{"formula": "Sn₆SiO₈", "sg": "P6₃mc, no. 186", "xc": "DFT (r2SCAN)", "theoretical minimum direct band gap with spin-orbit coupling [eV]": 2.07}
{"formula": "Cd₄BeSe₅", "sg": "I-4, no. 82", "case": "Li_{Cd}, in the growth regime where the defect forms most readily", "xc": "r2SCAN+rVV10 with HSE06 band edges", "defect formation energy at the valence band maximum (q = +1) [eV]": 1.14, "defect formation energy at the valence band maximum (q = 0) [eV]": 1.10, "defect formation energy at the valence band maximum (q = -1) [eV]": 1.19}
{"formula": "anatase (titania)", "case": "Be_{Ti}", "xc": "r2SCAN with HSE06 band edges", "remark": "further charges may be stable", "N_unpaired (q = +3)": 1, "N_unpaired (q = +2)": 0.00, "N_unpaired (q = +1)": 1, "N_unpaired (q = -2)": 0.00}
{"formula": "Ba₂RhPdIn₆", "sg": "Immm, no. 71", "xc": "DFT (r2SCAN)", "heat of formation [eV atom⁻¹]": -0.51}
{"formula": "TiWCu", "sg": "P4/nmm, no. 129", "case": "(101) surface plane, top layer WCu, then Ti", "xc": "DFT (r2SCAN)", "WF [eV]": 4.33}
{"formula": "Ba₂SrWO₆", "sg": "I4/m, no. 87", "case": "(001) surface plane, top layer O, then 2 Ba, from the bulk band edges", "xc": "hybrid DFT (HSE06)", "electron affinity χ [eV]": 0.61}
{"formula": "cristobalite-like germanium diselenide", "sg": "I-42d, no. 122", "case": "Sb_{Ge}", "xc": "hybrid DFT (HSE06)", "remark": "further charges may be stable", "transition level ε(+/-) measured from the VBM [eV]": 1.26, "transition level ε(+/-) measured down from the CBM [eV]": 1.21}
{"formula": "HgCdSeS", "sg": "R3m, no. 160", "case": "Li_{Hg}, in the growth regime where the defect forms most readily", "xc": "r2SCAN+rVV10 with HSE06 band edges", "formation energy for E_F in the middle of the band gap [eV]": 0.29}
{"formula": "anti-Ruddlesden–Popper Ca₄As₂O", "case": "(103) surface plane, top layer a half-occupied layer of Ca, then As", "xc": "DFT (r2SCAN)", "energy separation of unfilled surface states below the conduction-band bottom [eV]": 0.61, "direction-averaged surface stress (tensile positive) [N/m]": -0.1}
{"formula": "La₃In₄Ge", "sg": "I4/mcm, no. 140", "case": "(110) surface plane, top layer 2 In, then La", "xc": "DFT (r2SCAN)", "WF [eV]": 3.96}
{"formula": "CaMg₃SiN₄", "sg": "I4₁/a, no. 88", "case": "Al_{Si}", "xc": "r2SCAN with HSE06 band edges", "remark": "further charges may be stable", "transition level ε(0/-) measured from the VBM [eV]": 0.80, "transition level ε(0/-) measured down from the CBM [eV]": 2.90}
{"formula": "Mg₇NiO₈", "sg": "P4/mmm, no. 123", "case": "Mg–Ni exchange defect, charge: 0", "xc": "r2SCAN+U", "site-exchange energy for two neighboring atoms [eV]": 0.05}
{"formula": "dysprosium iodate (Dy(IO₃)₃)", "sg": "P2₁/c, no. 14", "case": "Cl_{O}, Wyckoff 4e, x = 0.37, y = 0.66, z = 0.05", "xc": "hybrid DFT (HSE06)", "remark": "4f levels left out", "transition level ε(+/0) measured from the VBM [eV]": 2.07, "transition level ε(+/0) measured down from the CBM [eV]": 2.83, "transition level ε(0/-) measured from the VBM [eV]": 3.16, "transition level ε(0/-) measured down from the CBM [eV]": 1.75}
{"formula": "CaZrSi₂O₇", "sg": "C2, no. 5", "case": "Hᵢ, in the growth regime where the defect forms most readily", "xc": "r2SCAN with HSE06 band edges", "remark": "further charges may be stable", "formation energy for E_F in the middle of the band gap [eV]": 0.98}
{"formula": "Pr2Ru2O7", "sg": "Fd-3m", "case": "neutral O vacancy, site 48f at 0.42 0.12 0.12, O-rich", "xc": "DFT (r2SCAN)", "ΔE_f without atomic relaxation [eV]": 4.60, "change in total magnetization ΔM (4f moments not counted) [Bohr magnetons]": 0.0}
{"formula": "SnₓMo₁₋ₓS₂ (x = 0.619)", "sg": "P-3m1, no. 164", "case": "random solid solution", "xc": "r2SCAN+rVV10", "average Sn–S bond length [Å]": 2.57, "average Mo–S bond length [Å]": 2.47}
{"formula": "Ti3NbO8", "sg": "P2/m", "case": "(001) surface, ending in O over Ti", "xc": "r2SCAN+U", "WF [eV]": 5.23}
{"formula": "yttrium sesquitelluride (Y₂Te₃)", "sg": "R-3m, no. 166", "case": "F_{Te}, 6c lattice site at (0, 0, 0.22) in reduced coordinates", "xc": "r2SCAN+rVV10 with HSE06 band edges", "remark": "further charges may be stable", "transition level ε(+/0) measured from the VBM [eV]": 1.48, "transition level ε(+/0) measured down from the CBM [eV]": 0.04}
{"formula": "double perovskite Ba₂YSbO₆", "case": "K_{Ba}, in the growth regime where the defect forms most readily", "xc": "r2SCAN with HSE06 band edges", "remark": "further charges may be stable", "formation energy for E_F in the middle of the band gap [eV]": -1.07}
{"formula": "C₂₂H₃₄Co₂N₂O₂₀", "sg": "P-1, no. 2", "case": "(100) surface plane, top layer O (out of CO), then a half-occupied layer of H, CO, O, a half-occupied layer of H, H, C (out of CO) and C", "xc": "r2SCAN+rVV10", "magnetization integrated within the sphere around each topmost Co atom [Bohr magnetons]": 2.58}
{"formula": "Ca₈AsP₃I₄", "sg": "R-3m, no. 166", "case": "O_{As}", "xc": "r2SCAN+rVV10 with HSE06 band edges", "remark": "further charges may be stable", "N_unpaired (q = +1)": 0.00, "N_unpaired (q = 0)": 1}
{"formula": "Cd₄Te₃Se", "sg": "R3m, no. 160", "case": "(10-116) surface plane, top layer Cd₄Te₃Se, then Cd₄Te₃Se, from the bulk band edges", "xc": "r2SCAN+rVV10", "ionization potential (IP) [eV]": 5.49}
{"formula": "Mg₃ZnO₄", "sg": "P4/mmm, no. 123", "case": "V_{O}, 1d site at (0.5, 0.5, 0.5)", "xc": "r2SCAN with HSE06 band edges", "transition level ε(2+/+) measured from the VBM [eV]": 2.15, "transition level ε(2+/+) measured down from the CBM [eV]": 2.37, "transition level ε(+/0) measured from the VBM [eV]": 2.45, "transition level ε(+/0) measured down from the CBM [eV]": 2.08}
{"formula": "BaCa₂MgSi₂O₈", "sg": "P-3, no. 147", "xc": "DFT (r2SCAN)", "heat of formation [eV atom⁻¹]": -3.27}
{"formula": "YSnF₇", "sg": "P2₁, no. 4", "case": "(001) surface plane, top layer F, then 2 F, from the bulk band edges", "xc": "hybrid DFT (HSE06)", "ionization potential (IP) [eV]": 12.07}
{"formula": "InGaO₃ II", "case": "(10-11) surface plane, top layer a half-occupied layer of In, then 2 O", "xc": "DFT (r2SCAN)", "offset of occupied surface levels above the VB edge [eV]": 0.29, "energy separation of unfilled surface states below the conduction-band bottom [eV]": 0.23, "direction-averaged surface stress (tensile positive) [N/m]": 0.9}
{"formula": "NiWₓMo₁₋ₓO₄ (x = 0.375)", "sg": "P2/c, no. 13", "case": "random solid solution", "xc": "r2SCAN+U", "average W–O bond length [Å]": 1.94, "average Mo–O bond length [Å]": 1.94}
{"formula": "quartz (silicon dioxide)", "sg": "P3₂21, no. 154", "case": "C_{Si}-Oᵢ pair", "xc": "DFT (r2SCAN)", "remark": "the host may rearrange around C_Si–O_i(+2)", "binding energy E_b for C_{Si}⁺ + Oᵢ⁺ → (C_{Si}–Oᵢ)²⁺ (> 0 is attractive) [eV]": 1.53}
{"formula": "Gd₂(C₃H₂O₆)₃·6H₂O", "sg": "R32, no. 155", "case": "(01-12) surface plane, top layer O (out of HO), then H (out of HO) and CHO, from the bulk band edges", "xc": "hybrid DFT (HSE06)", "ionization potential (IP) [eV]": 7.88}
{"formula": "CaSc₂S₄", "sg": "Pnma, no. 62", "case": "Co_{Sc}, 4c lattice site at (0.09, 0.25, 0.9) in reduced coordinates", "xc": "r2SCAN with HSE06 band edges", "transition level ε(+/0) measured from the VBM [eV]": 0.18, "transition level ε(+/0) measured down from the CBM [eV]": 2.08, "transition level ε(0/-) measured from the VBM [eV]": 1.05, "transition level ε(0/-) measured down from the CBM [eV]": 1.21, "transition level ε(-/2-) measured from the VBM [eV]": 2.13, "transition level ε(-/2-) measured down from the CBM [eV]": 0.13}
{"formula": "ScOsGe", "sg": "P-62m, no. 189", "case": "(11-20) surface plane, top layer Sc, then 3 Ge", "xc": "DFT (r2SCAN)", "WF [eV]": 4.27}
{"formula": "Sr₇Nb₆O₂₁", "sg": "R-3, no. 148", "case": "(0001) surface plane, top layer Sr, then 3 O", "xc": "DFT (r2SCAN)", "surface relaxation Δz of the outer Sr atoms (relative to the slab center, outward positive) [Å]": -0.39}